DFT results

HSE06 predicts that a two-dimensional (2D) nanosheet of Ga6Se5S has a calculated largest energy gap near the Fermi level of 2.942 eV and a calculated energy gap between occupied and unoccupied states of 2.942 eV. HISS gives a two-dimensional (2D) nanosheet of Sn4PtS9Se (Cm) (1L) (remark: doubtful) an ionization potential of 7.51 eV. optB88-vdW predicts that the (11-20) surface of KIrS2 (P-3m1) (thickness t = 7.3 Å) (remark: doubtful: it includes the strain energy of another functional's geometry) has a γ_surf of 1.05 J m⁻². SCAN+rVV10 predicts that Na substituting for Ti in ZrTiSe4 (P2/m) (25% Na) has a near-Fermi-level density of states (DOS, window half-width ≈ 0.4 eV) of 0.410 states/eV per atom. LDA gives the point defect Ga_Pt in LaPtCu4 (F-43m) (site fraction 1/4) a near-Fermi-level density of states (DOS, window half-width ≈ 0.4 eV) of 0.446 states/eV per atom. mBEEF predicts that V2CS (P6_3/mmc) has a near-Fermi-level density of states (DOS, window half-width ≈ 0.4 eV) of 0.689 states/eV per atom. MS1 gives the point defect Ga_Cu^{0} in CuGaSi2O6 (R3) (40-atom cell, chemical potentials of the pure elements) (remark: doubtful: it includes the strain energy of another functional's geometry) an E_form of 1.75 eV. PET-OMAD-S (machine-learned potential) predicts that Nb5Ru3 (P4/mmm) has an average volume per atom of 16.0 Å^3/atom. HSE06 predicts that the point defect Te_Cu in wurtzite-stannite Cu2CdSiSe4 (site fraction 1/8) (remark: doubtful: the result may have an error that comes from the set-up or the analysis) has an average bond length at the dopant site (4 nearest neighbors) of 2.922 Å. r2SCAN predicts that the (10-11) surface of La6Al7 (R-3m) (9.9 Å film) has a work function φ of 2.81 eV. r2SCAN predicts that the point defect Pd_Cu in AgCuNiSn (Ama2) (site fraction 1/8) has a near-Fermi-level density of states (DOS, window half-width ≈ 0.4 eV) of 0.415 states/eV per atom. DD-r2SCANH gives the point defect O_F in SrCrF4 (I4/mcm) (site fraction 1/16) a calculated largest energy gap near the Fermi level of 6.017 eV, a calculated energy gap between occupied and unoccupied states of 6.017 eV, a net spin magnetisation per cell of 15 μ_B and a largest atomic spin magnetic moment of 3.322 μ_B.